amorphous In-Ga-Zn oxide (In:Ga:Zn = 1:2:1), O atom (bonded to 2 Ga and 2 Zn; 2.77 Å from the defect) at an O vacancy (charge 0; the missing O was bonded to 2 Ga and 1 Zn; nearest metals Ga at 1.6 Å, Ga at 1.9 Å, Zn at 2.6 Å, Ga at 3.0 Å and Ga at 3.1 Å) | HSE06 on r2SCAN geometries (remark: such values missed their lab check; a learned potential made the glass) | ¹⁷O quadrupole coupling constant (C_Q): 1.86 MHz
non-crystalline Ga-Zn oxide of metal composition Ga:Zn = 5:1, O atom (bonded to 3 Ga; 3.05 Å from the defect) at an O vacancy holding two H (charge +2; as one H on metal and a hydroxyl; the missing O was bonded to 2 Ga and 1 Zn; nearest metals Ga at 1.8 Å, Ga at 2.1 Å, Zn at 2.5 Å, Ga at 2.9 Å and Ga at 3.1 Å) | LAK on r2SCAN geometries (remark: such values missed their lab check; a learned potential made the glass) | ¹⁷O quadrupole coupling constant (C_Q): 5.81 MHz
non-crystalline In-Ga oxide of metal composition In:Ga = 1:5, O atom (bonded to 1 In and 2 Ga; 2.61 Å from the defect) at interstitial H (charge -1; as H on metal; nearest metals Ga at 1.6 Å, In at 2.1 Å, Ga at 3.0 Å, Ga at 3.0 Å and Ga at 3.3 Å) | r²SCAN (remark: such values missed their lab check; a learned potential made the glass; usually not the lowest form at this charge) | ¹⁷O quadrupole coupling constant (C_Q): 4.04 MHz | asymmetry ηQ of the quadrupole coupling tensor: 0.20
amorphous Ga-Zn oxide (Ga:Zn = 1:1), O atom (bonded to 1 Ga and 3 Zn; 3.42 Å from the defect) at interstitial H (charge -1; as H on metal; nearest metals Ga at 1.6 Å, Zn at 2.2 Å, Ga at 2.5 Å, Zn at 2.9 Å and Zn at 3.0 Å) | HSE06 on r2SCAN geometries (remark: such values missed their lab check; a learned potential made the glass; usually not the lowest form at this charge) | ¹⁷O quadrupole coupling constant (C_Q): -3.96 MHz